DFT results

Task: estimate the DFT (PBEsol) result for a Fe<sub>Co</sub> center (site 1 of 2) in tetragonal Co<sub>3</sub>Mo [I4/mmm, no. 139] (with 16.7% iron).
Answer: density of states N(E) averaged over approximately E<sub>F</sub> ± 0.4 eV 1.104 states/eV per atom, near-E<sub>F</sub> spin polarization -11.41 %, net spin magnetisation per cell 4.023 μB and highest spin moment of any atom 1.884 μB

Q: What does WC give for orthorhombic AgAu<sub>2</sub>CdMg<sub>2</sub>Y<sub>3</sub> [Amm2, no. 38]?
A: The density of states N(E) averaged over approximately E<sub>F</sub> ± 0.4 eV is 0.734 states/eV per atom.

Task: estimate the hybrid DFT (HSE06) result for a Hf<sub>Pt</sub> (q = 0) center in cubic HfMgPdPt [F-43m, no. 216] (supercell size: 32 atoms).
Answer: density of states N(E) averaged over approximately E<sub>F</sub> ± 0.4 eV 0.504 states/eV per atom

Q: What does r²SCAN+D3(BJ) give for Al_Sn in HfSnTe4 [No. 156] (on 1 of 4 sublattice sites)?
A: The density of states N(E) averaged over approximately E<sub>F</sub> ± 0.4 eV is 0.314 states/eV per atom.

Task: estimate the hybrid DFT (HSE06) result for an In<sub>Mo</sub> center in orthorhombic MoP<sub>2</sub> (molybdenum diphosphide) [Cmc2<sub>1</sub>, no. 36] (with 12.5% indium).
Answer: density of states N(E) averaged over approximately E<sub>F</sub> ± 0.4 eV 0.164 states/eV per atom

Task: estimate the hybrid DFT (HSE06) result for a H<sub>i</sub> (q = 0) center in rhombohedral AsLa<sub>2</sub>Te [R-3m, no. 166] (supercell size: 28 atoms).
Answer: density of states N(E) averaged over approximately E<sub>F</sub> ± 0.4 eV 0.310 states/eV per atom

Task: estimate the hybrid DFT (HSE06) result for tetragonal CoGaZr<sub>4</sub> [P4/mcc, no. 124].
Answer: density of states N(E) averaged over approximately E<sub>F</sub> ± 0.4 eV 0.975 states/eV per atom

Q: What does hybrid DFT (HSE06) give for a Ni<sub>Pt</sub> center (10-fold site) in orthorhombic MoPt<sub>2</sub>Si<sub>3</sub> [Pmc2<sub>1</sub>, no. 26] (1-in-8 replacement)?
A: The density of states N(E) averaged over approximately E<sub>F</sub> ± 0.4 eV is 0.166 states/eV per atom.

Q: What does DFT (LDA) give for an In<sub>La</sub> (q = 0) center (next to 2 In and 10 La) in cubic InLa<sub>7</sub> [Fm-3m, no. 225] (supercell size: 32 atoms)?
A: The density of states N(E) averaged over approximately E<sub>F</sub> ± 0.4 eV is 1.339 states/eV per atom.

Q: What does DFT (r2SCAN) give for a Mn<sub>Si</sub> center in α-iron disilicide (1-in-16 replacement)?
A: The density of states N(E) averaged over approximately E<sub>F</sub> ± 0.4 eV is 0.277 states/eV per atom, the near-E<sub>F</sub> spin polarization is 22.64 %, the net spin magnetisation per cell is 4.381 μB and the highest spin moment of any atom is 3.575 μB.

Q: What does hybrid DFT (HSE06) give for tetragonal Sb<sub>3</sub>Ti<sub>5</sub> [I4/mcm, no. 140]?
A: The density of states N(E) averaged over approximately E<sub>F</sub> ± 0.4 eV is 0.681 states/eV per atom.

Task: estimate the DFT (r2SCAN) result for a Se<sub>Te</sub> center (site 2 of 2) in orthorhombic PdTe<sub>2</sub> (palladium ditelluride) [Pnma, no. 62] (1-in-16 replacement).
Answer: density of states N(E) averaged over approximately E<sub>F</sub> ± 0.4 eV 0.431 states/eV per atom

Task: estimate the DFT (PBEsol) result for a neutral As vacancy in Sc2AsSe [P4/mmm] (32-atom cell).
Answer: density of states N(E) averaged over approximately E<sub>F</sub> ± 0.4 eV 0.443 states/eV per atom

Task: estimate the HSE12s result for a Ta<sub>Hf</sub> center in tetragonal Al<sub>2</sub>CoHf [P4/mmm, no. 123] (1-in-8 replacement).
Answer: density of states N(E) averaged over approximately E<sub>F</sub> ± 0.4 eV 0.349 states/eV per atom, near-E<sub>F</sub> spin polarization -15.16 % and highest spin moment of any atom 1.881 μB

Q: What does DFT (PBEsol) give for MgCu2SnTe4 [P-42m] (remark: doubtful: the average over energy may be far from the value at the Fermi level itself, and can even change the other way)?
A: The density of states N(E) averaged over approximately E<sub>F</sub> ± 0.4 eV is 0.219 states/eV per atom.

Task: estimate the DFT (r2SCAN) result for a Sn<sub>Ge</sub> center in A15 GeV<sub>3</sub> [Pm-3n, no. 223] (1-in-8 replacement).
Answer: density of states N(E) averaged over approximately E<sub>F</sub> ± 0.4 eV 1.157 states/eV per atom

Q: What does r²SCAN+rVV10 give for Sn substituting for Ni (4-fold site) in CuNi5Se8 [F-43m] (20% Sn)?
A: The density of states N(E) averaged over approximately E<sub>F</sub> ± 0.4 eV is 0.592 states/eV per atom.

Q: What does GAM give for a V<sub>P</sub> (q = 0) center in rhombohedral PTeY<sub>2</sub> [R-3m, no. 166] (supercell size: 28 atoms)?
A: The density of states N(E) averaged over approximately E<sub>F</sub> ± 0.4 eV is 0.399 states/eV per atom.

Q: What does DFT (PBEsol) give for a V<sub>Mg</sub> (q = 0) center (next to 2 Cu, 1 Ir, 5 La and 4 Mg) in orthorhombic CuIrLa<sub>2</sub>Mg<sub>4</sub> [Amm2, no. 38] (supercell size: 24 atoms)?
A: The density of states N(E) averaged over approximately E<sub>F</sub> ± 0.4 eV is 0.637 states/eV per atom.

Q: What does DFT (PBEsol) give for a neutral Ta vacancy in TaPd6Al [P4/mmm] (32-atom cell)?
A: The density of states N(E) averaged over approximately E<sub>F</sub> ± 0.4 eV is 0.592 states/eV per atom.

Task: estimate the r²SCAN+SOC result for a V<sub>Sn</sub> (q = 0) center (site 1 of 4) in tetragonal La<sub>2</sub>MgSn<sub>9</sub> [P4/mmm, no. 123] (supercell size: 24 atoms) (remark: doubtful).
Answer: density of states N(E) averaged over approximately E<sub>F</sub> ± 0.4 eV 0.529 states/eV per atom

Task: estimate the r²SCAN+rVV10 result for a Pd<sub>Au</sub> center (site 2 of 3) in orthorhombic Au<sub>4</sub>Ga<sub>3</sub>Y<sub>2</sub>Zn [C222, no. 21] (1-in-12 replacement).
Answer: density of states N(E) averaged over approximately E<sub>F</sub> ± 0.4 eV 0.441 states/eV per atom

Task: estimate the hybrid DFT (HSE06) result for Er substituting for Gd in Gd3S4 [I-43d] (16.7% Er).
Answer: density of states N(E) averaged over approximately E<sub>F</sub> ± 0.4 eV 0.225 states/eV per atom, near-E<sub>F</sub> spin polarization 38.68 %, net spin magnetisation per cell 38 μB and highest spin moment of any atom 7.136 μB

Q: What does rev-vdW-DF2 give for a Pt<sub>Fe</sub> center (next to 4 Fe and 4 Ga) in orthorhombic Co<sub>3</sub>Fe<sub>3</sub>Ga<sub>2</sub> [Pmmm, no. 47] (with 16.7% platinum)?
A: The density of states N(E) averaged over approximately E<sub>F</sub> ± 0.4 eV is 0.708 states/eV per atom, the near-E<sub>F</sub> spin polarization is -27.06 %, the net spin magnetisation per cell is 19.75 μB and the highest spin moment of any atom is 2.738 μB.